Simulation summary

Formula & Symmetry & Theory & Remark & Mixing enthalpy with respect to P-4 In5Ga3N8 and P-4 Al5Ga3N8 [meV per atom] \\
\hline
Al4InGa3N8 & P-4 & SCAN & doubtful: it includes the strain energy of another functional's geometry & 16.48 \\